Simulation summary

crystal  space group  system  method  remark  result  experiment
Ag2PbI4  C2/m, No. 12  -  PBEsol  -  elastic Debye temperature 83.69 K  -
Mg2AuGaSe4  I-42m, No. 121  at 2 GPa  MS1  -  volume 24.5 Å³ per atom  -
CoCu2Ag2  P3m1, No. 156  at 16 GPa  HISS  -  density of states within about 0.2 eV of the Fermi level 0.224 states/eV per atom; spin polarisation near the Fermi level -0.01 %; largest spin moment on one atom 1.968 μB  -
DyTi2Co2  I4/mmm  -1.5% uniaxial strain along [100]  BEEF-vdW  -  net magnetic moment 0.96 μB per atom  -
In2SnPb  I-4m2, No. 119  +2% [010] uniaxial strain, lateral dimensions fixed  r²SCAN+rVV10  -  density of states within about 0.2 eV of the Fermi level 0.515 states/eV per atom; energy relative to the unstrained cell 2.045 meV/atom; uniaxial stress, positive in tension 1.104 GPa  -
Zr2AgSi  P4/mmm, No. 123  -  PBEsol  without LO-TO splitting  highest zone-center phonon frequency 348 cm⁻¹  -
CaBi2S4  C2/m, No. 12  -  HSE06  -  calculated band gap 2.05 eV  -
Hg3S2Se  Imm2, No. 44  -  vdW-DF3-opt1  -  formation energy -0.21 eV per atom  -
V3PdCu  Fmm2, No. 42  -  r²SCAN+SOC  -  volume 13.2 Å³ per atom  -
Nb2Cr3Mo  R-3m, No. 166  -  r²SCAN+rVV10  -  density of states within about 0.4 eV of the Fermi level 1.048 states/eV per atom; energy of mixing from NbCr2 and NbMo2 in the Fd-3m structure 25.64 meV/atom  -
Ca4GeAs  P4/mmm  on the lattice of Ca4SnAs  BEEF-vdW  -  density of states within about 0.2 eV of the Fermi level 0.502 states/eV per atom  -
Be2PbSiP4  I-4, No. 82  fixed Be2GeSiP4 cell  HSE06  -  calculated smallest direct gap 1.228 eV  -
CaLu2SbN  P4/mmm, No. 123  fixed CaLa2SbN cell  HSE06  -  calculated band gap 0.00 eV  -
HfSiO4  I-4m2, No. 119  -  DD-r²SCANH  -  calculated band gap 9.02 eV  HfSiO4 (amorphous): band gap = 6.0 eV
NiZn2Al6  P-62m, No. 189  -  PBEsol  -  lowest optical phonon at the zone centre (negative if imaginary) 86.04 cm⁻¹  -
Ca3AsF3  P21/m  -  PBEsol  -  mean electron effective mass 0.45 electron masses  -
Cs2AgAuTe2  P-6m2, No. 187  -  N12  -  bulk modulus 25 GPa  -
NaCd2GaSe4  I-4, No. 82  -  r2SCAN  -  formation energy -0.85 eV per atom  -
Sc3ZrSn2  P-4m2, No. 115  -  PBEsol  -  formation energy -0.60 eV per atom  -
Cd3Mg2SeTe4  I-4m2, No. 119  at 4 GPa  PBEsol  doubtful  mean electronic relative permittivity 7.279; long-wavelength refractive index (mean over directions) 2.698  -
FePd2Cu  P4/mmm  +1.5% uniaxial strain along [001]  r²SCAN+rVV10  -  net magnetic moment 0.94 μB per atom  -
CoCuSn8  C222, No. 21  -  PBEsol  -  lowest optical phonon at the zone centre (negative if imaginary) 42.08 cm⁻¹  -
Ca3N2  P-3m1, No. 164  (10-10) biaxial strain, ε = -2.4%  AM05  -  calculated smallest direct gap 2.116 eV  unstrained Ca3N2 (α, anti-bixbyite, Ia-3): band gap = 1.55 eV
ordered Rb0.5Li0.5Cl  P4/nmm, No. 129  uniaxial [001] strain of +1.6%  PBEsol  -  energy relative to the unstrained cell 0.606 meV/atom; uniaxial stress, positive in tension 0.569 GPa  -
MgCd3S2Se2  R3m  -  PBEsol  -  formation energy -0.72 eV per atom  -
Mo3Rh5  Amm2  -  PBEsol  -  resistivity at 300 K 27.7 μΩ cm  -
CaMgBiBr  R-3m  on the lattice of CaMgBiI  HSE06+D3  -  mean distance to the nearest neighbour 2.948 Å; mean distance from the Br site to its 3 nearest neighbours 3.014 Å  -
CsRbThBaS4  P2/m  on the lattice of CsRbThPbS4  MACE-MPA-0 (machine-learned potential)  without LO-TO splitting  highest zone-center phonon frequency 274 cm⁻¹  -
BaTiMnAs2O  Pmmm, No. 47  -  PBEsol  -  density 6.054 g/cm³; mean distance to the nearest neighbour 2.414 Å; mean distance from Ti to its 2 nearest neighbours 1.961 Å; mean distance from Mn to its 2 nearest neighbours 2.020 Å  -
AlGeS2  R-3m  on the lattice of AlSnS2  AM05  -  mean Fermi velocity 4.640 10⁵ m/s  -
FeOsRhGe  F-43m, No. 216  -  SevenNet-0 (machine-learned potential)  -  lowest optical phonon at the zone centre (negative if imaginary) 15.72 cm⁻¹  -
Hf2VC  P63/mmc, No. 194  -  PET-OMat-S (machine-learned potential)  -  formation energy -0.27 eV per atom  -